DFT results

We ran rev-vdW-DF2 on baddeleyite-type TaON and found that its magnetization M is 0.00 μ_B/atom.